r²SCAN gives neutral Al(Pt) in AlMo₆Pt [Pm3̄, #200] (32-atom cell, μ_i = μ_i(pure element)) (remark: doubtful: it includes the strain energy of another functional's geometry) a ΔE_f of -0.12 eV.

GGA-PBEsol gives neutral V(C) in CGeSiTi [P3m1, #156] (36-atom cell, μ_i = μ_i(pure element)) a ΔE_f of 0.46 eV.

SCAN gives neutral V(Al) (site 1 of 6) in Al₆As₃PSb₂ [Pmm2, #25] (24-atom cell, μ_i = μ_i(pure element)) (remark: doubtful: it includes the strain energy of another functional's geometry) a ΔE_f of 4.14 eV.

GGA-PBEsol predicts that neutral V(Al) (site 3 of 3) in Al₆NbW [Cmmm, #65] (32-atom cell, μ_i = μ_i(pure element)) has a ΔE_f of 0.74 eV.

r2SCAN+D3(BJ)-ATM gives neutral As(P) in AsGaInP [Pmm2, #25] (32-atom cell, μ_i = μ_i(pure element)) (remark: doubtful: it includes the strain energy of another functional's geometry) a ΔE_f of 0.02 eV.

GGA-PBEsol predicts that neutral V(O) (site 1 of 6) in MgO₂Zn [P3m1, #156] (48-atom cell, μ_i = μ_i(pure element)) has a ΔE_f of 6.68 eV.

LDA gives a neutral Zn vacancy (site 1 of 4) in Zn4Si3GeN8 [P1] (32-atom cell, from the pure elements) (remark: doubtful: it includes the strain energy of another functional's geometry) a ΔE_f of 5.75 eV.

r²SCAN predicts that a neutral Li interstitial in perovskite KMgF3 [Pm-3m] (40-atom cell, from the pure elements) has a ΔE_f of 3.80 eV.

LDA gives a neutral Hf-on-Zr antisite in HfZrSe4 [I-4m2] (30-atom cell, from the pure elements) (remark: doubtful: it includes the strain energy of another functional's geometry) a ΔE_f of 0.15 eV.

GGA-PBE predicts that neutral V(Al) in AlGaP₂ [P3m1, #156] (36-atom cell, μ_i = μ_i(pure element)) (remark: doubtful: it includes the strain energy of another functional's geometry) has a ΔE_f of 4.69 eV.

GGA-PBEsol predicts that neutral V(Li) (5-fold site) in AlLi₄O₆Ta [Amm2, #38] (36-atom cell, μ_i = μ_i(pure element)) has a ΔE_f of 4.63 eV.

r²SCAN predicts that neutral Inᵢ in AsIn₃P₂ [C222, #21] (24-atom cell, μ_i = μ_i(pure element)) (remark: doubtful: it includes the strain energy of another functional's geometry) has a ΔE_f of 3.25 eV.

PET-OMat-S (machine-learned potential) gives a neutral As-on-Ga antisite (next to 1 As and 3 Sb) in Ga3Al3AsSb5 [P1] (24-atom cell, from the pure elements) a ΔE_f of 1.26 eV.

MACE-MPA-0+D3(BJ) (machine-learned potential) predicts that neutral V(Zr) in HfO₄Zr [P4̄m2, #115] (24-atom cell, μ_i = μ_i(pure element)) has a ΔE_f of 16.14 eV.

PET-MAD-S 1.6 (machine-learned potential) gives neutral V(Al) (site 2 of 3) in Al₁₀CuPt₄ [I4/mmm, #139] (30-atom cell, μ_i = μ_i(pure element)) a ΔE_f of 2.60 eV.

LDA gives neutral Mgᵢ in HgMg₂Te₅Zn₂ [Cm, #8] (30-atom cell, μ_i = μ_i(pure element)) (remark: doubtful: it includes the strain energy of another functional's geometry) a ΔE_f of 0.51 eV.

MACE-MPA-0 (machine-learned potential) gives neutral Si(Ge) in GeO₄Si [Pc, #7] (24-atom cell, μ_i = μ_i(pure element)) a ΔE_f of -3.50 eV.

PET-OMat-S (machine-learned potential) predicts that neutral V(Ni) (site 1 of 2) in CoNi₃Si₈ [Cmmm, #65] (24-atom cell, μ_i = μ_i(pure element)) has a ΔE_f of 2.74 eV.

PET-OMAD-S (machine-learned potential) gives a neutral Mo-on-Ti antisite in TiMoS4 [P-6m2] (24-atom cell, from the pure elements) (remark: doubtful: it includes the strain energy of another functional's geometry) a ΔE_f of 1.20 eV.

GGA-PBEsol gives a neutral Sn-on-Hf antisite in Hf2CSn MAX phase [P63/mmc] (32-atom cell, from the pure elements) a ΔE_f of 4.23 eV.

MACE-MPA-0 (machine-learned potential) predicts that neutral V(Si) (next to 3 Mo, 1 Ru and 4 Si) in Mo₃RuSi₈ [Cmmm, #65] (24-atom cell, μ_i = μ_i(pure element)) has a ΔE_f of 1.53 eV.

r²SCAN predicts that a neutral O vacancy (4-fold site) in Hf3TiO8 [I-42m] (24-atom cell, from the pure elements) (remark: doubtful: it includes the strain energy of another functional's geometry) has a ΔE_f of 6.17 eV.

PBE+D3(BJ) predicts that a neutral Ga vacancy in beta-GaSe [P63/mmc] (32-atom cell, Se-rich) has a ΔE_f of 1.35 eV.

SevenNet-0 (machine-learned potential) gives a neutral Sc vacancy (site 2 of 2) in Sc4InGaN6 [C2/m] (24-atom cell, from the pure elements) a ΔE_f of 7.97 eV.

GGA-PBEsol predicts that a neutral In-on-Tl antisite in tetragonal TlInTe2 [I4/mcm] (32-atom cell, from the pure elements) has a ΔE_f of 0.29 eV.

LDA gives neutral Liᵢ in Ba₂O₉SrTi₃ [P4mm, #99] (30-atom cell, μ_i = μ_i(pure element)) a ΔE_f of 0.32 eV.

GGA-PBEsol predicts that neutral V(Ti) (site 4 of 5) in Hf₂IrSi₈Ti₅ [Pm, #6] (32-atom cell, μ_i = μ_i(pure element)) has a ΔE_f of 2.39 eV.

GGA-PBEsol gives neutral V(Ta) in N₃TaW₂ [R32, #155] (24-atom cell, μ_i = μ_i(pure element)) a ΔE_f of -0.02 eV.

LDA gives neutral Se(Ga) (next to 1 Ga and 3 Se) in a sheet of Ga₂SeTe (36-atom cell, μ_i = μ_i(pure element)) (remark: doubtful: it includes the strain energy of another functional's geometry) a ΔE_f of 2.00 eV.

MACE-MPA-0 (machine-learned potential) predicts that neutral Liᵢ in O₂Si [P1, #1] (24-atom supercell, Si-rich conditions) has a ΔE_f of -1.02 eV.

PBE+D3 gives neutral Caᵢ in 6R-CaGe₂ [R3̄m, #166] (24-atom supercell, Ca-rich conditions) (remark: doubtful: it includes the strain energy of another functional's geometry) a ΔE_f of 1.82 eV.

GGA-PBEsol predicts that neutral Au(Fe) (next to 8 Fe and 4 Pt) in AuFe₆Pt [P4/mmm, #123] (32-atom cell, μ_i = μ_i(pure element)) has a ΔE_f of 0.24 eV.